DFT results

Ta segregant at the Σ11 (113)[1-10] STGB in fcc Ir, substituting on the most compressed Ir site, one solute atom per 0.86 nm² / DFT-r2SCAN (remark: this method missed its lab check) / E_seg relative to a substitutional site in bulk Ir (negative if bound): 0.07 eV
F at the coincidence interface of Ir(111) with two sheets of graphene, one solute atom per 0.83 nm², matched at 13:16 surface cells, rotated by 13.9°, graphene strained by -0.5% and -0.5% / r²SCAN+rVV10 (remark: not checked against measurements; an idealized interface, with no sites tried inside the graphene) / segregation energy at the most stable site, relative to a substitutional site in bulk Ir (negative = favorable segregation): -3.65 eV